We ran PBE0 on Hf3ZrO8 [P-4m2] (at 12 GPa) and found that its calculated smallest direct gap is 6.845 eV.
When Mo2S3Te [P3m1] is calculated with PBE+D3(BJ), the calculated smallest direct gap is 0.978 eV.
When Ag2BrCl3Na2 [Pmm2] is calculated with PBE0@PBE, the calculated smallest direct gap is 4.490 eV.
We ran revPBE on K4P2Zn [R-3m] (-0.5% biaxial strain in the (0001) plane) and found that its calculated smallest direct gap is 1.161 eV.